DFT results

CuPdSr₂ (space group R3m) (-3% biaxial strain in (112̄0), no Poisson relaxation) was studied in r²SCAN, where its D(E) averaged from about 0.2 eV below to about 0.2 eV above E_F equals 0.634 states/eV per atom, its mean magnitude of the group velocity on the Fermi surface equals 4.896 10⁵ m/s, its strain energy equals 11.53 meV atom⁻¹ and its direction-averaged in-plane stress σ_ip (positive for tension) equals -2.010 GPa.